{"compound": "GaN(0001):OH/H2O (3:1 over the surface Ga atoms)", "system": "reaction O-H* + Ti(NMe2)4 → O-Ti(NMe2)3* + HNMe2 (first ligand exchange), periodic surface cell, 1.05 nm²", "method": "r²SCAN+rVV10", "remark": "other bonds change too; the polar slab has an unscreened field; the saddle covers only a later part of the step; the saddle may be that of another motion", "TS distance between the H and N atoms that become bonded [Å]": 1.04, "TS distance between the Ti and O atoms that become bonded [Å]": 2.60, "R(O-H) in the transition-state geometry, bond broken [Å]": 2.62, "R(Ti-N) in the transition-state geometry, bond broken [Å]": 2.15, "lower limit of the transition-state imaginary frequency [cm⁻¹]": 48}
{"compound": "β-Si3N4(0001) surface with 6.0 F atoms and 6.0 NH groups per nm²", "system": "etch step (*N)2SiF2 + CHF3(g) → (*N)SiF3 + *N(CHF2) (CHF3 breaking the Si-N back bond; once the site has reacted with 1 HF; the site also has a dative bond to *NH2), supercell cross-section 1.50 nm²", "method": "r²SCAN+rVV10", "Si-F distance at the transition state (a bond that the reaction forms) [Å]": 1.73, "N-C distance at the transition state (a bond that the reaction forms) [Å]": 2.51, "fluorine–carbon separation in the transition state for the bond that breaks [Å]": 2.23, "silicon–nitrogen separation in the transition state for the bond that breaks [Å]": 1.97, "lower limit of the transition-state imaginary vibrational frequency [cm⁻¹]": 243}
{"compound": "aqueous cleavage of the Si-O bond of SiF3-OAl(OH)3⁻ (a cluster model of a silicate of Al) by F⁻", "system": "extra explicit waters: 3, etchant: 1 M, mechanism: associative", "method": "LC-ωPBE-D3(BJ)/SMD//B3LYP-D4", "remark": "this method missed its lab check; the change with temperature is unreliable; continuum solvation is poor at so high a charge; the metal has fewer neighbors than in many solids, so may react far more easily than its film; the metal may hold too few waters; forms with a further bridge, which can be much lower, were left out", "log10 of the Eyring rate constant per bond (s⁻¹) at 80 °C and 1 M etchant": 3.4}
{"compound": "post-reaction complex of the gas-phase protolysis IrF6 + CH3C(O)OH → Ir(CH3C(O)O)F5 + HF", "system": "multiplicity = 4", "method": "ωB97X-D3(BJ)", "Ir–F distance (bond broken in the reaction) [Å]": 3.75, "Mayer bond order for the iridium–fluorine bond that undergoes cleavage in the reaction": 0.00, "H–O distance (bond broken in the reaction) [Å]": 2.82, "Mayer bond order for the hydrogen–oxygen bond that undergoes cleavage in the reaction": 0.00, "r_Ir–O (bond formed during the reaction) [Å]": 2.05, "MBO(Ir–O) for the bond formed during the reaction": 0.49}
{"compound": "alpha-Al2O3", "space_group": "R-3c", "system": "S_{O} center, charge +1, spin 1/2, about C2 symmetry, nucleus: S with 4 Al at 2.13 to 2.28 Å, part of the defect and with the most spin", "method": "r²SCAN on HSE06 geometries", "remark": "this charge is never the stable one; the isotropic part lacks core polarization", "A_iso(³³S) [MHz]": 51.2, "³³S anisotropic hf interaction constant b (A_parallel = a_iso + 2b) [MHz]": 67.7}
{"compound": "a Ga dangling bond (backed by three N) with added SH near the interface of SiO2 on the polar faces of Al0.25Ga0.75N", "system": "0.6 Å into the Al0.25Ga0.75N from interface 1, the metal face, (0001), of Al0.25Ga0.75N against SiO2", "method": "DFT-HSE06", "remark": "one site in one model; the passivant also bonds to other atoms; the passivant doesn't stay bonded at the defect; the defect moves or rebonds away from this site; its depth differs with its charge", "total spin moment in charge state +1 [μ_B]": 1, "maximum on-site spin moment from Hirshfeld partitioning, on S, charge state +1 [μ_B]": 0.56}
{"compound": "amorphous InGaO_x (In/Ga = 2/1)", "system": "O atom (neighbours Ga at 1.81 Å (which has 4 O), In at 2.13 Å (5 O), In at 2.15 Å (7 O); 2.25 Å from the defect) at an O vacancy (charge +2; the missing O was bonded to 2 In and 2 Ga; nearest metals Ga at 2.2 Å, In at 2.6 Å, In at 2.7 Å, Ga at 2.7 Å and Ga at 3.4 Å), broadened by 1 eV, energy scale aligned to the experimental peak of ZnO", "method": "r²SCAN with half a core hole", "remark": "such values missed their lab check; a learned potential made the glass", "oxygen K-edge XAS onset (0.25 Mb cross-section threshold) [eV]": 531.77, "O K-edge XAS centroid (528–548 eV) [eV]": 538.69, "photon energy of the 1st of 3 absorption maxima at the oxygen K edge [eV]": 533.7, "energy of the 2nd of 3 peaks in the O K-edge XANES [eV]": 537.7, "position of the 3rd of 3 oxygen K-edge X-ray absorption peaks [eV]": 541.2}
{"compound": "(OH + H)/Ge(100)-(2×1) (one pair per dimer, all OH on one side of the row)", "system": "C atom (in C6H18N3Ti; bonded to 3 H and N; one of 6 alike) of the adsorbed product of the step O-H* + Ti(NMe2)4 → O-Ti(NMe2)3* + HNMe2, at a coverage of 0.78/nm²", "method": "PBEsol ΔSCF on r²SCAN+rVV10 geometries", "remark": "its lab check passed, but had no case like this; the product may have lower forms", "C 1s binding energy (referenced to the vacuum level of the adsorbate-free surface, calibrated to one measured line) [eV]": 289.80}
{"compound": "substitutional Mg on the Ti site in amorphous Ti35Al15N50", "system": "unweighted average over sites", "method": "DFT-r2SCAN", "remark": "not checked against measurements; a learned potential made the glass", "substitutional formation energy referenced to bulk Mg and bulk Ti [eV]": 1.02}
{"compound": "gaseous LaCl3(thf)", "system": "name: trichloro(tetrahydrofuran)lanthanum", "method": "ωB97X-D3(BJ)", "net Hirshfeld charge on the La atom [e]": 0.74, "Hirshfeld charge per Cl atom [e]": -0.35, "net Hirshfeld charge of the tetrahydrofuran ligand [e]": 0.32}
{"compound": "monoclinic HfO2", "space_group": "P21/c", "system": "Al_{Hf}-W_{Hf} complex, charge +1, atom: O with 1 W at 1.90 Å, 2 Hf at 2.14 to 2.20 Å and 1 O at 2.42 Å, 1.9 Å from the defect", "method": "PBEsol ΔSCF on r²SCAN geometries", "remark": "such values missed their lab check", "O 1s core-level shift relative to the same site in the perfect crystal [eV]": 0.33, "O 1s BE shift referenced to the mean over O sites in the pristine host [eV]": 0.57}
{"compound": "V_O defect in amorphous In-Hf oxide, In/Hf = 5/1", "method": "DD-PBE0", "remark": "a learned potential made the glass; not checked against measurements; leaves out sites that trap nothing; some of its traps are shallow in r2SCAN, and may ionise in a larger cell", "spread (1σ) of the +2/0 defect transition level over sites [eV]": 0.35, "σ[ε(+2/0)] over sites, any downhill hops included for each charge state [eV]": 0.33, "σ[ε(+2/0)] over sites, both charges kept on one site [eV]": 0.39}
{"compound": "reaction Ru(cymene)(chd)* → Ru(cyclo[CH2CHCHCHCHCH])(cymene)* + H* on Ru(10-15)", "system": "chd: 1,3-cyclohexadiene, cymene: p-cymene", "method": "harmonic transition-state theory on rev-vdW-DF2", "remark": "this method missed its lab check on barriers; an adsorbate's ring lies on the surface, and has nearly left its metal", "base-10 logarithm of the forward reaction rate constant in s⁻¹ at 200 °C": 13.0, "base-10 logarithm of the forward reaction rate constant in s⁻¹ at 300 °C": 13.0, "base-10 logarithm of the forward reaction rate constant in s⁻¹ at 400 °C": 13.0, "log10(k_rev/s⁻¹) at 300 °C, per site at unit coverages": 7.1}
{"compound": "a free-standing (111) film of 5 cation layers cut from non-polar orthorhombic (Pbcn) ZrO2", "system": "indexed on a 5.0 × 5.6 × 5.2 Å cell, with 1 HF taken up on each face per 48 Å² cell", "method": "r²SCAN on r²SCAN+rVV10 geometries", "remark": "not checked against measurements; the Pbcn crystal isn't quite a minimum; the bare film is only metastable; it may have no barrier to the lower form; only metastable", "E_ads per HF on the clean slab (negative if exothermic) [eV]": -2.349}
{"compound": "amorphous Hf2Si2O5N2", "system": "reaction Hf-N + H2 → Hf-H + H-N of one molecule with one Hf-N bond, at one 2.22 Å bond picked as typical, with the attacked Hf bonded to 3 O and 4 N, and the leaving N to 4 Hf at angles of 94°, 112° and 113° to the bond", "method": "PBE0-D3(BJ) on r²SCAN+rVV10 geometries", "remark": "a learned potential made the glass; the attacked bond doesn't fully break", "calculated electronic gap of the cell at k = 0 in the transition state (TS) [eV]": 4.91, "calculated band gap Eg of the simulation cell (Γ point, product) [eV]": 4.86}
{"compound": "sphalerite ZnTe", "system": "Sb_{Zn} center, q = +1, defect density 1×10²⁰ cm⁻³, without phonon-carrier scattering", "method": "PBEsol (partly with r²SCAN force constants) + T-matrix and Boltzmann transport", "remark": "the same calculation in r2SCAN missed its lab check on dopants that give free carriers; the defect's scattering is probably a little low; from a small supercell, whose images affect the defect strongly", "LTC at 300 K with the defect modelled solely by changes in interatomic force constants [W/m·K]": 7.75}
{"compound": "GaAl7N8", "space_group": "Cm", "system": "interstitial Mn, an ordered alloy", "method": "DD-RSH-CAM", "d_min(Mn–N), q = +4 [Å]": 1.95, "d_min(Mn–N), q = +3 [Å]": 1.94, "d_min(Mn–N), q = +2 [Å]": 2.03, "d_min(Mn–N), q = +1 [Å]": 2.07, "d_min(Mn–N), q = 0 [Å]": 1.91, "d_min(Mn–N), q = -1 [Å]": 1.90}
{"compound": "the reaction CH3CH(CH3)OH* → CH3C(CH3)OH* + H* on Mo(110) precovered with 10.7 CO per nm²", "system": "1.12 nm² cell", "method": "RPBE//rev-vdW-DF2", "remark": "the barrier may be too high, as the path starts above the reactants' lowest state; the layer rearranges into a higher form than its reference, and a lower one may exist; the barrier may be too low, as DFT didn't follow the whole path; the reactant is unbound in this method, so this means little", "energy barrier for the surface reaction from the adsorbed initial state [eV]": 2.92}
{"compound": "beryllium-doped GaAlAs2 (P-4m2) containing 3.4×10²⁰ cm⁻³ of substitutional Be_Al (3.12% of that sublattice)", "system": "ordered alloy, periodically repeated neutral dopants, lattice constants fixed at the undoped r2SCAN values, no SOC", "method": "DFT-r2SCAN", "remark": "the same calculation in HSE06 missed its lab check", "calculated doping-induced band gap change between the host-like band edges [eV]": -0.023}
{"compound": "fifth intermediate in the aqueous cleavage of the Si-N bond of Si(NH2)2(OH)-NHSiH3 (a cluster model of silicon nitride) by acid hydrolysis with H3O⁺", "system": "6 further explicit waters, etchant at 1 mol/L, associative path; at this point: adduct", "method": "ωB97M-V/SMD//B3LYP-D4", "WBI(Si–N_leaving)": 0.53, "q_IAO(central Si) [e]": 1.77, "leaving-nitrogen IAO charge [e]": -0.98}
{"compound": "rhombohedral LaAlO3", "space_group": "R-3c", "system": "interstitial Mo", "method": "DFT-r2SCAN", "remark": "this charge state isn't settled", "Q_Bader(Mo), q = +2 [e]": 1.38, "Q_Bader(Mo), q = +1 [e]": 1.08}
{"compound": "otherwise passivated Si(110):H surface", "system": "reaction SnH3* + H* → SnH2* + H2(g) (elimination from an adsorbed fragment; the group's H leaves with the other site's H) at two bonded surface atoms (Si-SnH3 and Si-H), slab area 1.25 nm² per cell", "method": "r²SCAN+rVV10", "remark": "not checked against measurements; the path's product lies well above the lowest", "reverse energy barrier from the product state before desorption [eV]": 0.07}
{"compound": "amorphous In-Zn oxide (In:Zn = 1:3)", "system": "Zn atom (bonded to 4 O at 1.95 to 1.99 Å), defect-free, quenched sample 6", "method": "HSE06 on r²SCAN geometries", "remark": "such values missed their lab check; a learned potential made the glass; the sign means little, as η is near 1", "⁶⁷Zn quadrupolar coupling constant C_Q [MHz]": 12.1}
{"compound": "adsorbed OH on bare Nb(110)", "system": "molecular adsorption, coverage 0.81 nm⁻²", "method": "vdW-DF2", "shortest bond from adsorbate O to surface Nb [Å]": 2.27}